1. Sc2PS (R-3m): r²SCAN root-mean-square band velocity at E_F 6.83 10⁵ m/s, a-axis plasma energy ħω_p 5.11 eV, plasma frequency along the b axis 5.11 eV, c-axis plasma frequency 4.65 eV
2. Co1 Ge1 O4 Pb1 (#173): r2SCAN+U (remark: the magnetic order is undecided) net spin moment 0.0 Bohr magnetons per atom
3. Co1 Ge1 Nb1 (#62): r²SCAN root-mean-square band velocity at E_F 2.05 10⁵ m/s
4. GaSI7 (Pc): HSEsol computed band gap 2.4 eV